Simulation summary

We ran DFT-PBEsol on Ag2Cu4Ni3Sn3 intermetallic (space group #156) and found that its DOS near EF (about ±0.4 eV) is 0.403 states/eV per atom. When Ga7P4As3 (space group #160) is calculated with TASK, the theoretical VBM–CBM gap is 1.9 eV.